Simulation summary

Compound  Symmetry  experiment  Theory  Remark  Result
gamma′-TiCo3  -  -  DFT (PBEsol)  the magnetic order is undecided  net magnetization 0.16 μB per atom
alpha-iron(II) sulfate  Cmcm  Curie-Weiss temperature = -30.5 K (orthorhombic)  r2SCAN+U fit to orders  -  magnon bandwidth from energy mapping 5 meV; Curie-Weiss temperature from energy mapping -21 K; magnon speed from a fit to the energies of magnetic configurations 1.8 km s⁻¹; mean-field T_N from exchange constants fitted to magnetic orderings 24 K